DFT results

HfZrO4 (I41md), neutral Zr-on-Hf antisite, 24-atom cell, from the pure elements by PBEsol -> formation energy 0.07 eV
WTa₅CN₅ (Pm), point defect V_{Ta}[0] (site 5 of 5), 24-atom host supercell, chemical potentials taken from the elemental phases by r2SCAN -> formation energy 3.86 eV
Sc₁₀As₃Se₃ (P-62m), point defect As_{Sc}[0] (5-fold site), 32-atom host supercell, chemical potentials taken from the elemental phases by r2SCAN -> formation energy -0.25 eV
Ga₂La₆NO (Fm-3m), point defect V_{La}[0], 30-atom host supercell, chemical potentials taken from the elemental phases by HSE06 (remark: doubtful: it includes the strain energy of another functional's geometry) -> formation energy 1.62 eV
Ni₆FeGe (P4/mmm), point defect Ge_{Ni}[0] (next to 4 Ge and 8 Ni), 32-atom host supercell, chemical potentials taken from the elemental phases by PBEsol -> formation energy 0.65 eV
CoRh₂Cr (I4/mmm), point defect Rh_{Cr}[0], 32-atom host supercell, chemical potentials taken from the elemental phases by SevenNet-0 (machine-learned potential) -> formation energy 0.20 eV
TiWB2 (Amm2), neutral W vacancy, 28-atom cell, from the pure elements by SevenNet-0 (machine-learned potential) -> formation energy 2.48 eV
SnInPt₄Ba₂ (P-3m1), point defect Sn_{Pt}[0] (next to 3 Pt and 3 Sn), 32-atom host supercell, chemical potentials taken from the elemental phases by PET-OMat-S (machine-learned potential) -> formation energy 0.77 eV
CdS (R3m), point defect V_{Cd}[0] (site 2 of 3), 24-site supercell, μ_S at the S-rich limit by HSE06 (remark: doubtful: it includes the strain energy of another functional's geometry) -> formation energy 3.41 eV
Mn2Co3Ni3 (P4mm), neutral Ni-on-Co antisite (next to 4 Co, 4 Mn and 4 Ni), 32-atom cell, from the pure elements by PET-OMat-S (machine-learned potential) -> formation energy -0.25 eV
SnIn₂AgSr (I4mm), point defect Agᵢ[0], 25-atom host supercell, chemical potentials taken from the elemental phases by MS-PBEl (remark: doubtful: it includes the strain energy of another functional's geometry) -> formation energy 1.48 eV
Sn₂Ca₅Sb (I4/mcm), point defect Oᵢ[0], 32-atom host supercell, chemical potentials taken from the elemental phases by SevenNet-0 (machine-learned potential) -> formation energy -5.26 eV
CuSO₄ (P-42c), point defect Oᵢ[0], 24-atom host supercell, chemical potentials taken from the elemental phases by PBEsol (remark: doubtful) -> formation energy 0.84 eV
ordered MoSe₁.₂₅Te₀.₇₅ (Pm), point defect Se_{Mo}[0] (site 3 of 4), 24-atom host supercell, chemical potentials taken from the elemental phases by PET-OMat-S (machine-learned potential) (remark: doubtful: it includes the strain energy of another functional's geometry) -> formation energy 3.98 eV
Ga₆InSb₇ (P1), point defect V_{Sb}[0] (site 1 of 7), 28-atom host supercell, chemical potentials taken from the elemental phases by PBEsol+D3(BJ) (remark: doubtful: it includes the strain energy of another functional's geometry) -> formation energy 2.79 eV
Al₂Ta₅TiC₄ (P-3m1), point defect V_{C}[0] (next to 3 Ta and 3 Ti), 48-atom host supercell, chemical potentials taken from the elemental phases by r2SCAN+SOC (remark: doubtful: it includes the strain energy of another functional's geometry) -> formation energy 2.11 eV
Bi₂Ca₃Sb (P-31m), point defect V_{Bi}[0], 36-atom host supercell, chemical potentials taken from the elemental phases by HSE06 (remark: doubtful: it includes the strain energy of another functional's geometry) -> formation energy 0.74 eV
MnPdO4 (P21/c), neutral Mn-on-Pd antisite, 36-atom cell, from the pure elements by BEEF-vdW (remark: doubtful: it includes the strain energy of another functional's geometry) -> formation energy -4.46 eV
ordered In₀.₃₇₅Ga₀.₆₂₅P (Amm2), point defect V_{P}[0] (site 2 of 5), 32-atom host supercell, chemical potentials taken from the elemental phases by r2SCAN+D4 -> formation energy 2.94 eV
AlIrTaLi (F-43m), point defect Ta_{Li}[0], 32-atom host supercell, chemical potentials taken from the elemental phases by PET-OMat-S (machine-learned potential) -> formation energy 1.98 eV
Ca₂Sr₅ (C2/m), point defect Oᵢ[0], 28-site supercell, μ_Ca at the Ca-rich limit by mBEEF (remark: doubtful: it includes the strain energy of another functional's geometry) -> formation energy -5.50 eV
NiMg₂O₃ (P-3m1), point defect V_{Mg}[0], 54-atom host supercell, chemical potentials taken from the elemental phases by r2SCAN+rVV10 -> formation energy 6.56 eV
Ti₂Mg₂SrO₇ (Imm2), point defect Oᵢ[0], 24-atom host supercell, chemical potentials taken from the elemental phases by SevenNet-l3i5 (machine-learned potential) -> formation energy 1.28 eV
BaPtSnGe2 (I4mm), neutral Ge-on-Pt antisite, 25-atom cell, from the pure elements by r2SCAN -> formation energy 1.98 eV